Computed values

Cu7Al6 (R-3m) | PET-OMat-S (machine-learned potential) | elastic constant C44: 15.45 GPa | Poisson's ratio (Hill average): 0.381 | longitudinal speed of sound in a polycrystal: 5.187 km/s | transverse speed of sound in a polycrystal: 2.274 km/s | elastic Debye temperature: 320.1 K
RbHgBiBr6 (P312) | MACE-MPA-0+D3(BJ) (machine-learned potential) | elastic constant C44: 4.58 GPa | Poisson's ratio (Hill average): 0.366 | longitudinal speed of sound in a polycrystal: 2.035 km/s | transverse speed of sound in a polycrystal: 0.935 km/s | elastic Debye temperature: 93.37 K
CrFeCo2 (I-4m2) | MEAM (force field) | elastic constant C44: 74.63 GPa | Poisson's ratio (Hill average): 0.366 | longitudinal speed of sound in a polycrystal: 5.818 km/s | transverse speed of sound in a polycrystal: 2.678 km/s | elastic Debye temperature: 399.1 K
Nb8Ru3IrCo12 (R-3m) | SevenNet-l3i5 (machine-learned potential) | elastic constant C44: 44.52 GPa | highest zone-centre vibration of the computed cell: 311.7 cm⁻¹ | Poisson's ratio (Hill average): 0.384 | longitudinal speed of sound in a polycrystal: 5.447 km/s | transverse speed of sound in a polycrystal: 2.365 km/s | elastic Debye temperature: 333.5 K
Mg2Zn3Se2Te3 (R3m) | MACE-MPA-0+D3(BJ) (machine-learned potential) | elastic constant C44: 14.93 GPa | Poisson's ratio (Hill average): 0.340 | longitudinal speed of sound in a polycrystal: 3.932 km/s | transverse speed of sound in a polycrystal: 1.936 km/s | elastic Debye temperature: 213.7 K
MgPd3Cu2 (P-3m1) | PET-MAD-S 1.6 (machine-learned potential) | elastic constant C44: 37.06 GPa | Poisson's ratio (Hill average): 0.350 | longitudinal speed of sound in a polycrystal: 4.375 km/s | transverse speed of sound in a polycrystal: 2.101 km/s | elastic Debye temperature: 292.1 K
KTaO3 (P4mm) | DFT-PBEsol | elastic constant C44: 99.59 GPa | Poisson's ratio (Hill average): 0.239 | longitudinal speed of sound in a polycrystal: 7.263 km/s | transverse speed of sound in a polycrystal: 4.253 km/s | elastic Debye temperature: 602.4 K; vs measured: KTaO3 (Pm-3m): Poisson's ratio = 0.27; KTaO3 (cubic perovskite, Pm-3m): Debye temperature = 594 K (from elastic constants)
ZrAgAl (I4mm) | PET-OMAD-S (machine-learned potential) | elastic constant C44: 75.17 GPa | Poisson's ratio (Hill average): 0.308 | longitudinal speed of sound in a polycrystal: 4.902 km/s | transverse speed of sound in a polycrystal: 2.581 km/s | elastic Debye temperature: 329.4 K
Mo2CrRuN4 (P3m1) | SevenNet-0 (machine-learned potential) (remark: doubtful: the cell is unstable against strain in DFT) | elastic constant C44: 51.10 GPa | Poisson's ratio (Hill average): 0.383 | longitudinal speed of sound in a polycrystal: 7.286 km/s | transverse speed of sound in a polycrystal: 3.170 km/s | elastic Debye temperature: 500.6 K
TaVMoC2 (R3m) | MACE-MPA-0 (machine-learned potential) | elastic constant C44: 147.3 GPa | Poisson's ratio (Hill average): 0.293 | longitudinal speed of sound in a polycrystal: 7.236 km/s | transverse speed of sound in a polycrystal: 3.913 km/s | elastic Debye temperature: 576.0 K
YGaGe (P3m1) | SevenNet-l3i5 (machine-learned potential) | elastic constant C44: 33.48 GPa | Poisson's ratio (Hill average): 0.346 | longitudinal speed of sound in a polycrystal: 4.200 km/s | transverse speed of sound in a polycrystal: 2.036 km/s | elastic Debye temperature: 246.0 K
Mo3Cr4 (I4/mmm) | PET-OMat-S (machine-learned potential) | elastic constant C44: 77.95 GPa | Poisson's ratio (Hill average): 0.314 | longitudinal speed of sound in a polycrystal: 6.417 km/s | transverse speed of sound in a polycrystal: 3.340 km/s | elastic Debye temperature: 467.7 K
Ni2CuGe4 (R-3m) | SevenNet-0 (machine-learned potential) | elastic constant C44: 12.71 GPa | Poisson's ratio (Hill average): 0.433 | longitudinal speed of sound in a polycrystal: 4.057 km/s | transverse speed of sound in a polycrystal: 1.390 km/s | elastic Debye temperature: 189.7 K
LiLuS2 (I4_1/amd) | optB88-vdW | elastic constant C44: 38.10 GPa | Poisson's ratio (Hill average): 0.205 | longitudinal speed of sound in a polycrystal: 4.786 km/s | transverse speed of sound in a polycrystal: 2.916 km/s | elastic Debye temperature: 356.3 K
PtNi8 (I4/mmm) | PET-OMat-S (machine-learned potential) | elastic constant C44: 123.0 GPa | Poisson's ratio (Hill average): 0.309 | longitudinal speed of sound in a polycrystal: 5.506 km/s | transverse speed of sound in a polycrystal: 2.896 km/s | elastic Debye temperature: 428.5 K
HfZrGa2 (I-4m2) | MACE-MPA-0 (machine-learned potential) | elastic constant C44: 50.45 GPa | Poisson's ratio (Hill average): 0.256 | longitudinal speed of sound in a polycrystal: 4.572 km/s | transverse speed of sound in a polycrystal: 2.620 km/s | elastic Debye temperature: 325.1 K